| Crystal | Symmetry | System | Functional | Result | experimental value |
|---|---|---|---|---|---|
| Cu10InSn | C2/m | - | DFT-r2SCAN | lattice parameter a 7.742 Å; b-axis lattice constant 7.700 Å; cell length c 5.610 Å; ρ 9.188 g/cm^3; ⟨d_NN⟩ 2.546 Å; angle β between the conventional lattice vectors a and c 110.1 deg | - |
| Nb6Cr | C2/m | - | DFT-r2SCAN | lattice parameter a 10.24 Å; b-axis lattice constant 3.236 Å; cell length c 7.323 Å; ρ 8.455 g/cm^3; ⟨d_NN⟩ 2.729 Å; angle β between the conventional lattice vectors a and c 99.30 deg | - |
| Ga2NSb | Pmc21 | -1.2% strain applied along the [100] axis | DFT-r2SCAN | lattice parameter a 3.650 Å; b-axis lattice constant 6.651 Å; cell length c 6.141 Å; ρ 6.132 g/cm^3; ⟨d_NN⟩ 2.159 Å; distance from antimony to the closest atom in its first coordination shell 2.603 Å | - |
| MoN | P63/mmc | - | DFT-r2SCAN | lattice parameter a 2.846 Å; cell length c 11.39 Å; ρ 9.142 g/cm^3; ⟨d_NN⟩ 2.156 Å; distance from molybdenum to the closest atom in its first coordination shell 2.137 Å; longest Mo bond length in the first coordination shell 2.212 Å | MoN (phase not stated): density = 9180 kg/m³ |
| K2CoF2Br2 | C2/m | (001)-plane biaxial strain: +1% | DFT-HSE06 | lattice parameter a 12.88 Å; b-axis lattice constant 4.066 Å; cell length c 7.434 Å; ρ 3.366 g/cm^3; ⟨d_NN⟩ 2.352 Å; distance from fluorine to the closest atom in its first coordination shell 1.925 Å | - |
| Zn2STe | P3m1 | +1% uniaxial strain along [11-20] | DFT-HSE06 | lattice parameter a 4.097 Å; cell length c 13.37 Å; ρ 4.930 g/cm^3; ⟨d_NN⟩ 2.449 Å; distance from tellurium to the closest atom in its first coordination shell 2.585 Å; longest Te bond length in the first coordination shell 2.656 Å | - |
| Ni3Sn | I4/mmm | - | DFT-PBEsol | lattice parameter a 3.749 Å; cell length c 7.081 Å; ρ 9.836 g/cm^3; ⟨d_NN⟩ 2.578 Å; average distance from Sn to its 12 nearest neighbors 2.603 Å | - |
| CoAuCu | P3m1 | (11-20)-plane biaxial strain: +3% | DFT-r2SCAN | lattice parameter a 2.756 Å; cell length c 6.690 Å; ρ 12.39 g/cm^3; ⟨d_NN⟩ 2.583 Å; distance from copper to the closest atom in its first coordination shell 2.551 Å; longest Cu bond length in the first coordination shell 2.866 Å | - |